Computed values

| formula | case | theory | remark | atoms-in-molecules (AIM) charge on Cu in the ground state [e] | net Bader charge of the core-ionized copper atom, core-hole charge included [e] |
|---|---|---|---|---|---|
| bare Cu2O(111) | surface Cu atom (bonded to O, and to S of the adsorbate; 0.6 Å below the adsorbate-free surface's top heavy atom) beside intact adsorbed EtSH, coverage 0.81 per nm² | r²SCAN on r²SCAN+rVV10 geometries | another termination may be more stable; the surface is metastable, as it has a lower form | 0.45 | 1.00 |